crystal; symmetry; case; theory; remark; result
monoclinic HfO2; P21/c, No. 14; N_i–Ti_Hf, net spin 1 μB at charge -2 and 0 μB at charge -3, in a metastable form at charge -2; r2SCAN + one-dimensional multiphonon theory with HSE06 coupling; "one charge is never the lowest (negative U); the same atoms are lower as another defect; the host also self-traps holes; from an extrapolated curve; other routes probably dominate; near or past the s-wave limit, so it only shows fast capture; such values missed their lab check badly, and real capture can be far faster"; hole trapping cross-section at 300 K, direct multiphonon mechanism, trap charge -3 before capture 1.4e-14 cm²
Si–N bond cleavage by water, assisted by acetic acid, in the aqueous phase for the silicon nitride cluster Si(OH)3–N(SiH3)2; -; 3 further explicit waters, etchant at 1 mol/L, associative path; B3LYP-D4/C-PCM; "this method missed its lab check; ωB97M-V's Si-N barriers are far below those from measured etch rates"; G(top) − G(bottom) at 25 °C for the two points that set the ωB97M-V barrier 75.8 kJ/mol